Calculated properties

second transition state in the aqueous oxidation of the Si-Sb bond of SiF3-SbH2 (a cluster model of antimony-doped silicon) by peracetic acid, 3 further explicit waters, etchant at 1 mol/L, multistep oxidation; at this point: Si-O forms, Sb-O forms, Si-Sb breaks, O-O breaks and H transfer by ωB97M-V/SMD//B3LYP-D4 => Wiberg bond order (WBO) of the silicon–antimony bond to the leaving group 0.73, intrinsic atomic orbital (IAO) charge on the Si center 1.71 e, leaving-antimony IAO charge 0.14 e, Wiberg bond index of the forming Si–O bond 0.04